| compound | space group | case | method | remark | maximum zone-center phonon frequency (no LO-TO splitting) [1/cm] |
|---|---|---|---|---|---|
| tetragonal SiTiN2 | P4/nmm, no. 129 | - | DFT-PBEsol | without LO-TO splitting | 758 |
| trigonal IrAgCu2 | P3m1, no. 156 | - | DFT (r2SCAN) | without LO-TO splitting | 240 |
| hcp Re | P63/mmc | - | PET-MAD-S 1.6 (machine-learned potential) | without LO-TO splitting | 118 |
| cubic magnesium germanide | - | at 3 GPa | DFT-PBE | without LO-TO splitting | 268 |